{"compound": "trigonal Mo2WS6", "space_group": "P3m1, No. 156", "method": "DFT (r2SCAN)", "refractive indices for light polarised (across c)": 3.709, "refractive indices for light polarised (along c)": 2.227}